Crystal, Symmetry, Case, Functional, Result
LaY5Bi6, C2/m, -0.8% uniaxial deformation along [100], WC, density of states within about 0.4 eV of the Fermi level 0.179 states/eV per atom
ScB12, Fm-3m, P = 3 GPa, DFT-PBEsol, density of states within about 0.4 eV of the Fermi level 0.079 states/eV per atom
Rh4CuZnGa2, I4mm, -, SOGGA, density of states within about 0.4 eV of the Fermi level 0.629 states/eV per atom
La4Ni6Au2SiGe7, I-42m, -1% biaxial strain in the (001) plane, r²SCAN+rVV10, "density of states within about 0.4 eV of the Fermi level 0.518 states/eV per atom; energy relative to the unstrained cell 1.862 meV/atom; mean in-plane stress, positive in tension -1.596 GPa"
CrHfCN, P2_1/c, -, GAM, density of states within about 0.4 eV of the Fermi level 0.357 states/eV per atom; spin polarisation near the Fermi level 64.20 %; largest spin moment on one atom 2.785 μB
MnCu2Zn, P4/mmm, "-1.5% (001) biaxial strain, out-of-plane dimension fixed", DFT-PBEsol, "density of states within about 0.4 eV of the Fermi level 0.627 states/eV per atom; largest spin moment on one atom 3.030 μB; energy relative to the unstrained cell 4.580 meV/atom; mean in-plane stress, positive in tension -4.037 GPa"
CuGe2SSe2, P3m1, -, DFT-PBEsol, density of states within about 0.4 eV of the Fermi level 0.338 states/eV per atom
MgY2Ni9, R3m, "+1.5% biaxial strain in the (10-10) plane, other dimensions held", hybrid DFT (HSE06), density of states within about 0.4 eV of the Fermi level 0.270 states/eV per atom; spin polarisation near the Fermi level 6.68 %; largest spin moment on one atom 0.700 μB
BaSnCuSe3, P2_1/m, biaxially strained by -1% in the (010) plane, DFT (r2SCAN), "density of states within about 0.4 eV of the Fermi level 0.417 states/eV per atom; energy relative to the unstrained cell 1.035 meV/atom; mean in-plane stress, positive in tension -0.709 GPa"
Zn2SbTi3O8, R-3m, biaxially strained by +2% in the (10-10) plane, DFT (r2SCAN), "density of states within about 0.4 eV of the Fermi level 0.362 states/eV per atom; energy relative to the unstrained cell 7.381 meV/atom; mean in-plane stress, positive in tension 4.812 GPa"
FeNi9Cu2, P4/mmm, +2.4% uniaxial deformation along [001], mTASK, density of states within about 0.4 eV of the Fermi level 0.869 states/eV per atom; spin polarisation near the Fermi level -69.29 %; largest spin moment on one atom 3.324 μB
TiMo2TaS8, P-6m2, +1.6% uniaxial deformation along [1-100], rev-vdW-DF2, "density of states within about 0.4 eV of the Fermi level 0.317 states/eV per atom; energy relative to the unstrained cell 2.284 meV/atom; uniaxial stress, positive in tension 2.717 GPa"
Cr3Mg4Al4, Cm, -, DFT-PBEsol, density of states within about 0.4 eV of the Fermi level 0.533 states/eV per atom; spin polarisation near the Fermi level -22.70 %; largest spin moment on one atom 3.342 μB
ZrTi2SnS8, C2/m, shear strain of +3% between the [010] and [001] directions, DFT (r2SCAN), density of states within about 0.4 eV of the Fermi level 0.125 states/eV per atom; energy relative to the unstrained cell 1.236 meV/atom; shear stress 0.601 GPa
Hf2Ti2Cd2AlGa, Pmm2, at the lattice parameters of Hf2Ti2In2AlGa, DFT (r2SCAN), density of states within about 0.4 eV of the Fermi level 0.842 states/eV per atom
Fe2S3, P-31c, -, DFT (r2SCAN), density of states within about 0.4 eV of the Fermi level 0.520 states/eV per atom; spin polarisation near the Fermi level -57.52 %; largest spin moment on one atom 1.182 μB
NiPtZn10, Imm2, -, DFT-PBEsol, density of states within about 0.4 eV of the Fermi level 0.281 states/eV per atom
La3Pt2O7, I4/mmm, -, optB88-vdW, density of states within about 0.4 eV of the Fermi level 0.136 states/eV per atom
Zr8In4Zn3Ga, I4/mmm, -, DFT (r2SCAN), density of states within about 0.4 eV of the Fermi level 0.680 states/eV per atom
CaCu3O4, Pm-3n, -, LDA (VWN), density of states within about 0.4 eV of the Fermi level 0.405 states/eV per atom
NbWS5, P2_1/m, -, TM, density of states within about 0.4 eV of the Fermi level 0.159 states/eV per atom
Rb2PdPtO4, C2, C2 ordered phase, TASK, density of states within about 0.4 eV of the Fermi level 0.612 states/eV per atom
W2Ir3Ru3, P-3m1, -, vdW-DF-C09, density of states within about 0.4 eV of the Fermi level 0.584 states/eV per atom
ZrTiPd2Si2, I-4, -, WC, density of states within about 0.4 eV of the Fermi level 0.829 states/eV per atom